Mo-W compound MoW<sub>3</sub> (space group Fm-3m, no. 225), +2% biaxial (001) strain at constant perpendicular cell length
functional: PBEsol
remark: doubtful: the k-mesh, or the interpolation on it, may be too coarse
DOS within ~0.2 eV of E<sub>F</sub>: 0.527 states/eV per atom
avg. Fermi velocity v<sub>F</sub>: 5.210 10⁵ m/s

wurtzite magnesium telluride, under biaxial strain of +1.5% in the (10-10) plane
functional: HSE06
calculated lowest direct bandgap: 3.122 eV
observed: unstrained MgTe (β, wurtzite, P63mc): band gap 3.49 eV (direct)